Computed values

amorphous In-Ga-Zn oxide (In:Ga:Zn = 2:3:1), O atom (bonded to 4 In; 2.98 Å from the defect) at an O vacancy with one H 2.5 Å away (charge -1; as H on metal; the missing O was bonded to 2 In, 1 Ga and 1 Zn; the metals nearest to the vacant site are In at 1.6 Å, Ga at 1.7 Å, Zn at 2.3 Å, In at 2.6 Å and In at 3.5 Å) by r²SCAN (remark: not checked against measurements; a learned potential made the glass; metals trap two of the electrons, and in HSE06 such forms are almost never as stable as charge +1; without the cell's charged background, about 0.2 eV higher per unit of positive charge; with the core hole its sign may differ) → initial-state O 1s core-level binding energy shift relative to the O average in the defect-free film -0.63 eV, initial-state oxygen 1s core-electron binding energy minus that of the same atom without the defect -0.21 eV
gas-phase formation of TaH2(CH3)Cl2 and SiH3CH3 from TaH(CH3)2Cl2 and SiH4 via ligand exchange by transition-state theory with Eckart tunneling on ωB97M-V//ωB97X-D3(BJ) (remark: not checked against measurements) → log10 k at 100 °C (high-pressure limit, k in cm³ molecule⁻¹ s⁻¹) -28.2, log10 k at 200 °C (high-pressure limit, k in cm³ molecule⁻¹ s⁻¹) -25.3, log10 k at 300 °C (high-pressure limit, k in cm³ molecule⁻¹ s⁻¹) -23.3, log10 k at 400 °C (high-pressure limit, k in cm³ molecule⁻¹ s⁻¹) -22.0
ordered Hf0.5Zr0.5O2 in Pc, monoclinic, Ge substitutional on Hf (Ge_{Hf}), spin-polarized, total moment 1 μB at charge state -1 and 0 μB at charge state -2 by DD-r2SCAN (remark: one charge is never the lowest (negative U); such values missed their lab check) → classical (Franck-Condon) emission energy for radiative electron capture at charge -1 0.94 eV, E_abs for electron photoemission to the conduction band from q = -2 (vertical) 3.55 eV
m-phase ZrO2 with P21/c symmetry, pinned to the (011) surface mesh of the polar phase at 0% biaxial strain, own lowest-energy film orientation by GGA-PBEsol (remark: not checked against measurements) → ΔE vs. polar Pca21 film 51.5 meV per formula unit
F⁻-mediated scission, with NH4⁺ present, of the Ge-Ge σ bond in Ge(GeH3)3-GeH3 in water (cluster model of germanium), explicit solvation by 3 extra waters, 1 molar etchant in preassociated form, direct channel, not via an adduct by PBE0-D3(BJ)/SMD//B3LYP-D4 (remark: this method missed its lab check; ωB97M-V's barriers for Ge and SiGe are far above those from measured etch rates) → Gibbs energy of activation at 25 °C taken as the largest increase from the reactants or any preceding minimum 171.1 kJ mol⁻¹, per-bond log10 TST rate (rate in s⁻¹) for 1 M preassociated etchant at T = 25 °C -17.2
Ga2O3 (amorphous), O atom (bonded to 3 Ga; 2.58 Å from the defect) at an O vacancy (charge +2; the missing O was bonded to 3 Ga; nearest metals Ga at 1.6 Å, Ga at 2.1 Å, Ga at 2.2 Å, Ga at 3.1 Å and Ga at 3.3 Å) by HSE06 on r2SCAN geometries (remark: such values missed their lab check; a learned potential made the glass; includes a lasting rearrangement of the glass) → electric quadrupole coupling constant C_Q of the O-17 nucleus 5.42 MHz
GeTe in R3m, rhombohedral, polar rhombohedral, pulled along [2-1-10], all other stress components relaxed to zero by GGA-PBEsol (remark: the same calculation in r2SCAN missed its lab check; in r2SCAN an instability sets in before the peak) → ideal tensile strength (first maximum of the true stress) 8.73 GPa
gaseous GaCl2(OPh), name: dichloro(phenoxo)gallium by G0W0@ωB97X-D3(BJ)//ωB97X-D3(BJ) (remark: not checked against measurements) → vertical ionization energy from occupied level 2 (counted from the HOMO, degenerate levels as one) 9.4 eV, vertical ionization energy from occupied level 3 (counted from the HOMO, degenerate levels as one) 11.5 eV, vertical ionization energy from occupied level 4 (counted from the HOMO, degenerate levels as one) 12.2 eV, vertical ionization energy from occupied level 5 (counted from the HOMO, degenerate levels as one) 12.3 eV, vertical ionization energy from occupied level 6 (counted from the HOMO, degenerate levels as one) 12.4 eV, vertical ionization energy from occupied level 7 (counted from the HOMO, degenerate levels as one) 12.7 eV
Ir in Fm-3m, cubic, [1-12] step on the (110) surface, vicinal model: unreconstructed (5 3 -1), single-height steps, terrace width = 4.4 Å by GGA-PBEsol (remark: rough, as it depends on the slab's thickness; such dipoles came out smaller than the few measured ones) → step dipole per period along the edge (positive values lower the work function) -0.052 D
In-Ga-Zn oxide (amorphous, 3:1:1 metal atomic ratio), O atom (bonded to 3 In; 2.82 Å from the defect) at interstitial H (charge -1; as H on metal; nearest metals In at 1.8 Å, In at 1.9 Å, In at 3.1 Å, In at 3.3 Å and Ga at 3.4 Å) by HSE06 on r2SCAN geometries (remark: such values missed their lab check; a learned potential made the glass; usually not the lowest form at this charge) → electric quadrupole coupling constant C_Q of the O-17 nucleus 5.11 MHz
clean (001) face of HfO2 in the monoclinic phase, O atom (bonded to Ru, and to 2 Hf of the surface; one of 2 alike) of intact adsorbed RuO4, 0.95 nm⁻² coverage by r2SCAN+rVV10 (remark: the surface is metastable, as it has a lower form; a bond of the surface opens) → O–Ru bond length 1.89 Å, d_min(O_ads–Hf_surf) 2.14 Å, d_max(O–Hf_surf) 2.20 Å, height above the topmost non-hydrogen atom of the adsorbate-free surface 0.4 Å
gas-phase formation of NbBrF4 and BBr2F from NbF5 and BBr3 via ligand exchange by PW6B95-D3(BJ)//ωB97X-D3(BJ) (remark: not checked against measurements) → activation enthalpy at 298 K relative to the separated reactants on the singlet surface -0.9 kJ mol⁻¹
reaction Ni(CH2CHCH2)(Cp)* → Ni(CH2CHCH)(Cp)* + H* on Al-terminated NiAl(100) by harmonic transition-state theory on rev-vdW-DF2 (remark: this method missed its lab check on barriers; the barrier may be too low, as DFT didn't follow the whole path) → log10 of the forward rate constant in s⁻¹ at 200 °C 5.1, log10 of the forward rate constant in s⁻¹ at 300 °C 6.4, log10 of the forward rate constant in s⁻¹ at 400 °C 7.3, log₁₀(k_−1/s⁻¹), reverse step, per site with θ = 1 for each reacting adsorbate, T = 300 °C 3.0, log10 of the reactive sticking coefficient at 300 °C 0.0
polar Pca2_1 ZrO2(001) slab between the (110) faces of two tungsten electrodes shorted together, 8 cation planes thick, bcc W strained to fit the film, abrupt single-domain model, polarization counted from cubic fluorite, with 1/2 O removed and 1/2 F added for each outermost cation at its top interface, polarized away from the top interface by r2SCAN+rVV10 (remark: not checked against measurements) → P⊥(mid-film)/P⊥(bulk) 108 %
layered hexagonal (held flat) Al0.75Sc0.25N with Zn on 8.33% of the cation sites and Zr on 8.33% of the cation sites, stress-free, one quasi-random Al28Sc12Zr4Zn4N48 cell by r2SCAN+rVV10 → cell volume normalized per cation site 22.39 Å^3, c/a ratio 1.263
AlN in P63mc, hexagonal, ordered alloy formed by replacing 1 out of every 4 Al atoms with Y, B4 parent lattice, cell formula Al3YN4, cell symmetry P3m1, total charge 0, complete (0001) planes of Y, [0001] tensile test under uniaxial stress conditions by RPBE (remark: the cell distorts with no load, and only one orientation of that was followed; a plane has slipped, so the cell is no longer wurtzite) → true stress at 1% tensile strain 3.09 GPa, true stress at 2.5% tensile strain 7.67 GPa, true stress at 5% tensile strain 14.8 GPa, true stress at 7.5% tensile strain 20.9 GPa, true stress at 10% tensile strain 25.3 GPa